AlB2-type tantalum diboride (P6/mmm) | r²SCAN | resistivity at 300 K (a): 12 μΩ cm | resistivity at 300 K (c): 12 μΩ cm; vs expt.: resistivity 37 μΩ cm (hexagonal), resistivity 33 μΩ cm (298 K)
MnGa2 (P4/mmm) | GGA-PBEsol | resistivity at 300 K (a): 25 μΩ cm | resistivity at 300 K (c): 34 μΩ cm
Rh₂ZnIn (P4/mmm) | r²SCAN | resistivity at 300 K (a): 3.7 μΩ cm | resistivity at 300 K (c): 4.2 μΩ cm
Pt2Ge (I4/mmm) | PBEsol + spin-orbit coupling | resistivity at 300 K (a): 7.9 μΩ cm | resistivity at 300 K (c): 5.7 μΩ cm
Y₂HfN₃ (Immm) | PBEsol + spin-orbit coupling | resistivity at 300 K (a): 15 μΩ cm | resistivity at 300 K (b): 14 μΩ cm | resistivity at 300 K (c): 15 μΩ cm
ScGe (Cmcm) | r²SCAN | resistivity at 300 K (a): 63 μΩ cm | resistivity at 300 K (b): 33 μΩ cm | resistivity at 300 K (c): 11 μΩ cm
SrLaPt2As2 (P-3m1) | PBEsol + spin-orbit coupling | resistivity at 300 K (a): 22 μΩ cm | resistivity at 300 K (c): 620 μΩ cm
SrYSn₆ (P4/mmm) | PBEsol + spin-orbit coupling | resistivity at 300 K (a): 26 μΩ cm | resistivity at 300 K (c): 25 μΩ cm